hexagonal CrCo3 [P63/mmc, No. 194]; TM (remark: doubtful); electronic density of states near the Fermi level (within about 0.2 eV): 0.689 states/eV per atom; spin polarization near EF: -53.33 %; largest local magnetic moment (spin contribution): 1.347 Bohr magnetons
tetragonal Ti4RhCo [P4/mmm, No. 123]; LDA; electronic density of states near the Fermi level (within about 0.2 eV): 0.742 states/eV per atom; largest local magnetic moment (spin contribution): 0.000 Bohr magnetons
Y3RuAu2 [P4/mmm], (101) surface, 9.9 Å film; r2SCAN; electronic density of states near the Fermi level (within about 0.2 eV): 0.663 states/eV per atom
La2Au4Ag3 [Fmmm]; HSE06; electronic density of states near the Fermi level (within about 0.2 eV): 0.437 states/eV per atom
tetragonal Ca4Mg (110) [I4/m, No. 87], slab thickness = 20.3 Å; PBEsol; electronic density of states near the Fermi level (within about 0.2 eV): 1.336 states/eV per atom
orthorhombic PtAu (100) [Cmmm, No. 65], slab thickness = 5.6 Å; EV93 (remark: doubtful); electronic density of states near the Fermi level (within about 0.2 eV): 0.722 states/eV per atom
tetragonal ZrPd2Ag (110) [P4/mmm, No. 123], slab thickness = 4.8 Å; v2-sregTM; electronic density of states near the Fermi level (within about 0.2 eV): 0.408 states/eV per atom
EuAgSeF, (101) film, about 11 Å thick, with tellurium in place of the outermost selenium; PBEsol (remark: doubtful); electronic density of states near the Fermi level (within about 0.2 eV): 2.037 states/eV per atom
orthorhombic Mn2PtPd (110) [Pmmm, No. 47], slab thickness = 8.9 Å; PBEsol (remark: not the ground state); electronic density of states near the Fermi level (within about 0.2 eV): 0.456 states/eV per atom; spin polarization near EF: -13.48 %
rhombohedral In3AlP4 [R-3m, No. 166]; PBEsol; electronic density of states near the Fermi level (within about 0.2 eV): 0.487 states/eV per atom
trigonal Ru2Co3Ni (11-20) [P3m1, No. 156], slab thickness = 3.9 Å; PBEsol; electronic density of states near the Fermi level (within about 0.2 eV): 1.369 states/eV per atom; spin polarization near EF: -36.72 %; largest local magnetic moment (spin contribution): 1.927 Bohr magnetons
MgScPt, (001) film, approximately 8 Å thick, indexed in the unit cell of the ordered structure; r2SCAN; electronic density of states near the Fermi level (within about 0.2 eV): 0.619 states/eV per atom
rhombohedral Co3Al4 (0001) [R-3m, No. 166], slab thickness = 6.4 Å; HSE03; electronic density of states near the Fermi level (within about 0.2 eV): 0.567 states/eV per atom
cubic PdCuZnAl (110) [F-43m, No. 216], slab thickness = 4.2 Å; r2SCAN+SOC (remark: doubtful: the k-mesh, or the interpolation on it, may be too coarse); electronic density of states near the Fermi level (within about 0.2 eV): 0.521 states/eV per atom
BaMgAu2Zn, (100) film, about 9 Å thick, with silver in place of the outermost gold; HSE06; electronic density of states near the Fermi level (within about 0.2 eV): 0.450 states/eV per atom
rock-salt ruthenium monohydride (110), slab thickness = 7.0 Å; LDA; electronic density of states near the Fermi level (within about 0.2 eV): 0.879 states/eV per atom
orthorhombic La2NiGaSi2 [Imm2, No. 44]; AM05; electronic density of states near the Fermi level (within about 0.2 eV): 0.709 states/eV per atom
NiAgZn4 [C2/m], (100) surface, 17.2 Å film; OFR2 (remark: doubtful); electronic density of states near the Fermi level (within about 0.2 eV): 0.313 states/eV per atom
orthorhombic YIrGe (010) [Pnma, No. 62], slab thickness = 8.5 Å; rev-vdW-DF2; electronic density of states near the Fermi level (within about 0.2 eV): 0.543 states/eV per atom
Hf3Rh2NiGa3 [P-62m], (10-10) surface, 12.3 Å film; SOGGA; electronic density of states near the Fermi level (within about 0.2 eV): 0.643 states/eV per atom
tetragonal Ta4FeRh (101) [P4/mcc, No. 124], slab thickness = 7.8 Å; r2SCAN-L; electronic density of states near the Fermi level (within about 0.2 eV): 1.080 states/eV per atom
MnSeF [P3m1], sheet, 2 layers; HSE06; electronic density of states near the Fermi level (within about 0.2 eV): 0.225 states/eV per atom; spin polarization near EF: 99.73 %; largest local magnetic moment (spin contribution): 4.189 Bohr magnetons
orthorhombic Zr2CrN3 [Immm, No. 71]; OFR2; electronic density of states near the Fermi level (within about 0.2 eV): 0.278 states/eV per atom; spin polarization near EF: -13.49 %; largest local magnetic moment (spin contribution): 2.733 Bohr magnetons
monoclinic La2Ag2O5 [C2/m, No. 12]; r2SCAN+D3(BJ); electronic density of states near the Fermi level (within about 0.2 eV): 0.265 states/eV per atom